Computed values

Q: What does DFT-HSE06 give for PbAl5Ni6 in Cmmm?
A: The atomic volume is 13 Å^3/atom.

Q: What does DFT-PBEsol give for InCd2SbO6 in R3 (uniaxial [0001] strain of +2.25%) (remark: doubtful: two programs disagree under PBEsol)?
A: The directionally averaged hole effective mass (harmonic mean) is 1.986 m_0.

Q: What does DFT-PBEsol give for Al2ZnCu3 in P4/mmm?
A: The crystal density is 6.728 g/cm³, the mean NN distance is 2.547 Å, the unit-cell edge length a is 3.021 Å, the unit cell dimension c is 8.382 Å and the minimum distance from Cu to any other atom is 2.542 Å.

Task: estimate the r2SCAN+D3(BJ) result for C12H12Cl4N2Pt in P-1.
Answer: theoretical minimum direct band gap 1.136 eV

Task: estimate the DFT-r2SCAN result for ZrTiGeSi3 in C2.
Answer: d_min(Ge–first shell) 2.606 Å and maximum distance from Ge to its first-shell neighbors 3.360 Å

Task: estimate the DFT-HSE06 result for Ru3Nb in I4/mmm (uniaxial [001] strain of -1.2%).
Answer: theoretical energy band gap 0.0 eV
Measurements on unstrained Ru3Nb (phase not stated) find a band gap of 0 eV (a metal, no gap).

Q: What does DFT-r2SCAN give for RhTi in Pmma?
A: The bulk modulus B is 203 GPa.

Q: What does DFT-PBEsol give for PtNiSr2O6 in P-3m1 (remark: doubtful)?
A: The mean clamped-ion dielectric constant is 6.147 and the long-wavelength index of refraction (isotropic average) is 2.479.

Q: What does DFT-HSE06 give for Sc2S2Te in Immm?
A: The crystal density is 3.726 g/cm³, the mean NN distance is 2.634 Å, the unit-cell edge length a is 3.908 Å, the lattice constant b is 5.084 Å, the unit cell dimension c is 12.63 Å and the average of the 6 shortest interatomic distances from the Sc site is 2.679 Å.

Task: estimate the DFT-r2SCAN result for Zr5Te4 in I4/m (+3% axial strain along [100] at fixed cross-section).
Answer: electronic DOS in a window of about ±0.2 eV centered on the Fermi energy 0.628 states/eV per atom, E(ε) − E(0) 7.187 meV/atom and uniaxial tensile stress (negative in compression) 2.903 GPa

Q: What does mBJ give for Zn4Be3S5Se2 in R3m?
A: The theoretical energy band gap is 4.0 eV.

Task: estimate the EAM (force field) result for Fe9Mo3Co2 in Amm2 (at 10 GPa).
Answer: atomic volume 12 Å^3/atom